DFT results

Compound  Case  Functional  ⁶⁹Ga quadrupolar coupling constant C$_{Q}$ [MHz]  Integrated spin magnetization in the atom's Voronoi volume [electrons]
hexagonal gallium mononitride  arsenic at the nitrogen position (As$_\text{N}$), charge +1, spin 1/2, about C1 symmetry, nucleus: Ga with 3 N at 1.92 to 1.93 Å and 1 As at 2.29 Å, 2.29 Å from the atom with the most spin  PBEsol on HSE06 geometries  14.9  0.002
β-gallium sesquioxide  iron at the gallium position (Fe$_\text{Ga}$), charge 0, spin 5/2, on the Ga site with 6 O at a mean 2.00 Å, about Cs symmetry, nucleus: Ga with 4 O at 1.83 to 1.86 Å, 3.3 Å from the atom with the most spin, mean of 2 alike  r²SCAN on HSE06 geometries  14.0  0.007